Calculated properties

hybrid DFT (HSE06) predicts that Ni₃PtBa₂ [#166] has an average DOS within approximately ±0.2 eV of the Fermi level of 0.123 states/eV per atom.
DFT (PBEsol) gives VNb₂SiGe₅ [#5] an average DOS within approximately ±0.2 eV of the Fermi level of 0.468 states/eV per atom, an arithmetic mean of the Voigt and Reuss shear moduli of 120.1 GPa, a Young's modulus (Voigt–Reuss–Hill average) of 288.2 GPa, a Poisson's ratio (Voigt–Reuss–Hill average) of 0.200, an aggregate compressional wave velocity VP of 6.460 km/s and a polycrystalline shear wave velocity of 3.957 km/s.
rSCAN gives trigonal BaSi₂ [#164] (uniaxial strain ε = +0.8% along [112̄0]) an average DOS within approximately ±0.2 eV of the Fermi level of 0.288 states/eV per atom and a Fermi-surface average of vF of 5.811 10⁵ m/s.
DFT (PBEsol) gives CuCo2Ni [I-4m2] an average DOS within approximately ±0.2 eV of the Fermi level of 1.132 states/eV per atom, a Fermi-surface average of vF of 2.494 10⁵ m/s, a spin polarisation of the electronic states near the Fermi level of -71.24 %, a largest local magnetic moment (spin contribution) of 1.655 μ_B, a magnetocrystalline anisotropy energy (MAE, easy axis positive) of -0.015 meV atom⁻¹ and a MCA energy density (+ easy axis, − easy plane) of -0.224 MJ/m³.
DFT (PBEsol) predicts that AuNiZr₂ [#26] has an average DOS within approximately ±0.2 eV of the Fermi level of 0.957 states/eV per atom.
DFT (PBEsol) gives MnFe4 [C2/m] an average DOS within approximately ±0.2 eV of the Fermi level of 0.957 states/eV per atom, a spin polarisation of the electronic states near the Fermi level of 42.45 % and a largest local magnetic moment (spin contribution) of 2.191 μ_B.
r2SCAN+rVV10+SOC gives SnCu₂Te₃ [#44] (pressurized to 2 GPa) an average DOS within approximately ±0.2 eV of the Fermi level of 0.079 states/eV per atom.
DFT (PBEsol) predicts that Lu2Fe2O3Se2 [I4/mmm] has an average DOS within approximately ±0.2 eV of the Fermi level of 0.523 states/eV per atom, a spin polarisation of the electronic states near the Fermi level of -47.05 % and a largest local magnetic moment (spin contribution) of 2.587 μ_B.
DFT (PBEsol) predicts that Sc₂GeSe [#156] has an average DOS within approximately ±0.2 eV of the Fermi level of 0.572 states/eV per atom.
DFT (PBEsol) gives Li₃Co₂Hf₃ [#189] (keeping the Hf₃Co₂Cu₃ lattice) an average DOS within approximately ±0.2 eV of the Fermi level of 0.745 states/eV per atom.
DFT (r2SCAN) predicts that WHfCSi [#160] has an average DOS within approximately ±0.2 eV of the Fermi level of 0.249 states/eV per atom and a Fermi-surface average of vF of 3.753 10⁵ m/s.
AM05+SOC gives AuFeAs₄ [#10] an average DOS within approximately ±0.2 eV of the Fermi level of 0.417 states/eV per atom.
LDA (VWN) gives PtRh₂Sc₃ [#123] (biaxially strained by -3% in the (001) plane) (remark: doubtful: the k-mesh, or the interpolation on it, may be too coarse) an average DOS within approximately ±0.2 eV of the Fermi level of 0.416 states/eV per atom.
hybrid DFT (HSE06) gives ScIr2Hf [Fm-3m] an average DOS within approximately ±0.2 eV of the Fermi level of 0.526 states/eV per atom and a Fermi-surface average of vF of 7.798 10⁵ m/s.
hybrid DFT (HSE06) predicts that HfSnS₃Te [#156] has an average DOS within approximately ±0.2 eV of the Fermi level of 0.140 states/eV per atom.
DFT (PBEsol) predicts that Ru5Pt4 [I4/mmm] (+1% uniaxial strain along [110]) has an average DOS within approximately ±0.2 eV of the Fermi level of 0.876 states/eV per atom, an E(ε) − E(0) of 1.634 meV atom⁻¹ and a uniaxial tensile stress (negative in compression) of 3.694 GPa.
PBEsol+SOC gives NiPtCo₂ [#123] (-2.4% biaxial strain in (001), no Poisson relaxation) an average DOS within approximately ±0.2 eV of the Fermi level of 1.004 states/eV per atom, a largest local magnetic moment (spin contribution) of 1.685 μ_B and a magnitude of the largest atomic orbital magnetic moment of 0.083 μ_B.
LDA (VWN) predicts that VTaSSe₃ [#156] has an average DOS within approximately ±0.2 eV of the Fermi level of 0.647 states/eV per atom, a spin polarisation of the electronic states near the Fermi level of -1.62 % and a largest local magnetic moment (spin contribution) of 0.178 μ_B.
DFT (PBEsol) predicts that famatinite Cu₃SbS₄ (uniaxial strain ε = +1% along [001]) has an average DOS within approximately ±0.2 eV of the Fermi level of 0.253 states/eV per atom, an E(ε) − E(0) of 0.258 meV atom⁻¹ and a uniaxial tensile stress (negative in compression) of 0.477 GPa.
hybrid DFT (HSE06) gives Al₃Ir₂RuSc₃ [#189] (uniaxial strain ε = -3.6% along [0001]) an average DOS within approximately ±0.2 eV of the Fermi level of 0.609 states/eV per atom.
DFT (r2SCAN) gives RuCu3Al6 [P3m1] (+2.4% shear strain between [1-100] and [0001]) an average DOS within approximately ±0.2 eV of the Fermi level of 0.195 states/eV per atom, an E(ε) − E(0) of 2.106 meV atom⁻¹ and a shear stress σs of 1.881 GPa.
optB88-vdW predicts that delta-TaN (pressurized to 2.5 GPa) has an average DOS within approximately ±0.2 eV of the Fermi level of 0.423 states/eV per atom and a Fermi-surface average of vF of 9.674 10⁵ m/s.
DFT (PBEsol) gives Hf₂ZrSiC₄ [#160] (keeping the ZrNb₂SiC₄ lattice) an average DOS within approximately ±0.2 eV of the Fermi level of 0.172 states/eV per atom.
TASK predicts that PbHgAg₂S₂Te₂ [#5] has an average DOS within approximately ±0.2 eV of the Fermi level of 0.129 states/eV per atom.